Calculated properties

RhIr2Te3S6 (C2/m, No. 12) by GGA-PBEsol (remark: doubtful: the cell and its end members may not have kept one structure) => energy of mixing from RhTeS2 and IrTeS2 in the R-3m structure -0.125 meV/atom